First-principles data

fluorinated anatase TiO2(101), with 5.2 terminal F and 5.2 bridging F per nm², etch step *TiF + HCl(g) → *TiF-Cl + H (on 1 O), where Cl is shared with Ti (HCl splitting its H-Cl bond), at a site with one Ti that starts bonded to O at 1.86, O at 1.93, O at 1.93, O at 1.96, O at 2.00 and F at 1.98 Å, 1.16 nm² cell / transition-state theory on r²SCAN+rVV10 (remark: not checked against measurements; a lower path may exist) / decadic logarithm of the barrier-crossing frequency per vacant site in s⁻¹ from the gas at 1 Torr and 25 °C -27.7 / decadic logarithm of the barrier-crossing frequency per vacant site in s⁻¹ from the gas at 1 Torr and 250 °C -14.9 / decadic logarithm of the barrier-crossing frequency per vacant site in s⁻¹ from the gas at 1 Torr and 600 °C -8.0 / log₁₀ of the surface reaction rate constant k (s⁻¹) from the adsorbed state at 25 °C -21.8 / log₁₀ of the surface reaction rate constant k (s⁻¹) from the adsorbed state at 250 °C -7.8
amorphous indium-gallium oxide (2:1 In:Ga), In atom (neighbours O at 2.11, 2.15, 2.19, 2.19 and 2.26 Å; H at 1.88 Å; nearest metal Ga at 3.05 Å; 1.88 Å from the defect) at an O vacancy holding one H (charge -1; as H on metal; the missing O was bonded to 4 In; nearest metals In at 2.1 Å, In at 2.2 Å, In at 2.3 Å, In at 2.4 Å and Ga at 2.7 Å) / HSE06 on r²SCAN geometries (remark: such values missed their lab check, which had only other elements; a learned potential made the glass; it may ionize in a larger cell; metals trap two of the electrons, and in HSE06 such forms are almost never as stable as charge +1) / ¹¹⁵In C_Q -82 MHz / asymmetry parameter of the nuclear quadrupole interaction 0.13
amorphous In-Ga-Zn-O (In:Ga:Zn = 1:4:1), Ga atom (bonded to 4 O; 3.91 Å from the defect) at interstitial H (charge -1; as a hydroxyl; nearest metals In at 2.4 Å, Ga at 2.5 Å, Ga at 2.7 Å, In at 2.8 Å and In at 2.8 Å) / DFT (r2SCAN) (remark: such values missed their lab check; a learned potential made the glass; metals trap two of the electrons, and in HSE06 such forms are almost never as stable as charge +1; includes a lasting rearrangement of the glass) / ⁷¹Ga quadrupolar coupling constant C_Q 22.0 MHz / asymmetry parameter of the nuclear quadrupole interaction 0.86
H3O⁺-mediated W–O bond hydrolysis in WO2(OH)–OWO2OH (WO3 cluster model) in aqueous solution, 2 more waters included explicitly, 1 mol dm⁻³ etchant, proceeds by hydrolysis / LC-ωPBE-D3(BJ)/SMD//B3LYP-D4 (remark: this method missed its lab check; includes the metal's uptake of water; the metal may hold too few waters; forms with a further bridge, which can be much lower, were left out) / Gibbs free energy of the reactant complex relative to the separated reactants at 25 °C -9.1 kJ mol⁻¹ / G(product complex) − G(separated reactants) at 25 °C 17.9 kJ mol⁻¹